1. In2 Te3 (R-3m), two-dimensional structure, layer count 1: PET-OMat-S (machine-learned potential) (remark: doubtful: it includes the strain energy of another functional's geometry) formation energy from the elements -0.2 eV atom⁻¹
2. Ge2 N4 Si1 (P21/m), (010) slab, 7.6 Å thick layer: GGA-PBEsol theoretical direct band gap 1.022 eV